formula; symmetry; functional; width of the clear window above the lowest plasmon [eV]; width of the hyperbolic range of photon energy [eV]; chroma C*; lightness L*; redness a*; yellowness b*
BaAuO2; P4/mmm, no. 123; r2SCAN meta-GGA; 0.07; 1.76; 37; 53; 36; -8